When a neutral native vanadium interstitial in VInMgCl6 [P312, no. 149] (27-atom supercell, referenced to the pure elements) is calculated with DFT (PBEsol), the formation energy is -0.29 eV.

When a Sb-on-Se substitution (site 2 of 2) in ordered MgSe0.5Te0.5 [Cm, no. 8] (site fraction 1/12) is calculated with DFT (PBEsol), the substitution energy is 3.11 eV.

We ran hybrid DFT (HSE06) on Au2SrBa4O8 [I4/mmm, no. 139] and found that its computed widest gap near the Fermi level is 2.804 eV and its computed gap between filled and empty levels is 2.804 eV.

We ran hybrid DFT (HSE06) on a Ta-on-Zr substitution in Cu2ZrCa [P4/mmm, no. 123] (site fraction 1/8) (remark: doubtful: it includes the strain energy of another functional's geometry) and found that its substitution energy is 1.05 eV.

We ran PET-MAD-S 1.6 (machine-learned potential) on a Ge-on-Bi substitution in BiRh3Mg3 [R-3m, no. 166] (site fraction 1/4) and found that its substitution energy is -0.91 eV.

We ran r²SCAN+SOC on the (1 0 0) face of GaCu2La2 [Immm, no. 71] (film thickness 4.3 Å) and found that its work function is 2.84 eV.

When Li2Rb2SeTe [P4mm, no. 99] is calculated with DFT (r2SCAN), the computed band gap is 2.80 eV.

When BiMgS2Br [C2/m, no. 12] is calculated with DFT (PBEsol), the bulk modulus is 44 GPa.